First-principles data

formula & symmetry & functional & bulk modulus [GPa] \\
\hline
cubic Zr$_{3}$Cu$_{2}$Zn & Fd$\bar{3}$m & r2SCAN & 118 \\
rhombohedral ZnSiF$_{6}$ & R$\bar{3}$ & r2SCAN+rVV10 & 48 \\
orthorhombic BeIn$_{2}$GeN$_{4}$ & Pmn2$_{1}$ & r2SCAN+rVV10 & 166 \\
tetragonal In$_{2}$GeTe & P$\bar{4}$m2 & r2SCAN+rVV10 & 46 \\